r2SCAN run on Ti2CN (space group I41/amd), O trapped at a vacancy of Ti, O next to 5 Ti, host C displaced off the lattice sites (remark: not checked against measurements; the lowest interstitial has a host atom off its site, which may take a high barrier to reach; in the undisturbed crystal it would dissolve less, bind to vacancies much more strongly and perhaps move faster) finished: binding energy of interstitial O to the vacancy (positive if they attract, without zero-point energy) = 4.13 eV, binding energy of interstitial O to the vacancy (positive if they attract, with zero-point energy) = 4.13 eV